Crystal  Symmetry  Functional  Electronic density of states near the Fermi level (within about 0.2 eV) [states/eV per atom]
Ag3Cu3In2  Pmm2, orthorhombic  PBE+D3(BJ)  0.297